Calculations on the (101̄1) face of MgHfO₃ in R3̄ (8.7 Å thick film) with HSEsol yield a conduction band minimum below the vacuum level of 2.36 eV.
Calculations on the (101) surface of Fe2CoB2 in P4/mbm (5.0 Å film) with HSE yield an average DOS within approximately ±0.2 eV of the Fermi level of 0.249 states/eV per atom, a spin polarisation near the Fermi level of 29.23 % and a largest single-site spin moment (m_max) of 3.025 μ_B.
Calculations on beryllium substituting for silicon in ringwoodite (Mg₂SiO₄) (substituted fraction x = 1/4) with GAM (remark: doubtful: it includes the strain energy of another functional's geometry) yield a substitution energy of 6.93 eV.
Calculations on a neutral titanium-on-hafnium antisite defect in HfTiGe in P4/nmm (24-atom simulation cell) with AM05 yield an average DOS within approximately ±0.4 eV of the Fermi level of 0.803 states/eV per atom.
Calculations on a neutral Pt vacancy (12-fold site) in Pt2PdAl in Fmmm (32-atom cell, from the pure elements) with r²SCAN yield an E_f of 1.89 eV.
Experimentally, undoped Cu2HgGeS4 (high-temperature orthorhombic, Pmn21) has a band gap of 1.6 eV. With r2SCAN+SOC, we obtain for tellurium substituting for copper in stannite Cu₂HgGeS₄ in I4̄2m (substituted fraction x = 1/10) a calculated largest eigenvalue gap in the neighborhood of the Fermi level of 0.222 eV and a calculated E_LUMO − E_HOMO of 0.000 eV.
Calculations on Na3LiBe4Sb4 in I4mm with GGA-PBEsol yield a mean atomic volume of 20.6 Å3/atom.
With GGA-PBEsol, we obtain for Sn8Bi2AsP3 in Pm a mean atomic volume of 25.4 Å3/atom.
Calculations on the (101̄0) face of Y₂RuIn₃ in P6₃/mmc (15.0 Å thick film) with r2SCAN+SOC yield a workfunction of 3.40 eV.
With HSE, we obtain for the (001) face of MgTi₄O₈ in F4̄3m (8.4 Å thick film) a calculated VBM–CBM gap of 0.00 eV.
With r²SCAN, we obtain for AgBC₄PN₃ in R3m a CBM effective mass of 3.06 mₑ.
With GGA-PBEsol, we obtain for bromine substituting for sulfur in Np₄SO₃ in Pm3̄m (substituted fraction x = 1/4) a substitution energy of 3.70 eV.